DFT results

[PBEsol] δ-titanium(III) nitride, neutral missing N atom, 32 atoms/cell: density of states within about 0.4 eV of the Fermi level = 0.410 states/eV per atom
[PBE] titanium molybdenum telluride (TiMoTe4) (space group P-6m2), neutral O interstitial, 24 atoms/cell: density of states within about 0.4 eV of the Fermi level = 0.363 states/eV per atom